In2Ag2MgSr [C2/m, No. 12] / SOGGA / V/N: 24 Å^3/atom
BaPtZn2Ga [I4mm] / HSEsol / V/N: 21 Å^3/atom
GaGeSbSe4 [R3m, No. 160] / r2SCAN+rVV10 / ΔEf: -0.3 eV atom⁻¹
Sn5Mg [R32, No. 155] / DFT-r2SCAN / product of resistivity and electron mean free path along the c direction: 10.73 10⁻¹⁶ Ω m²